Calculated properties

## InAlSe3 (Cmc21, No. 36), neutral antisite Se on the Al sublattice, 30-atom simulation cell
DD-r2SCANH results
calculated widest band gap in the vicinity of the Fermi level: 1.305 eV
calculated electronic gap between occupied and empty levels: 1.305 eV
total spin moment ms of the cell: 1 μB
largest on-site spin moment: 0.353 μB

## Cs3KHf4Te8 (R3m, No. 160)
PET-OMat-S (machine-learned potential) results
elastic Debye temperature θD: 164.2 K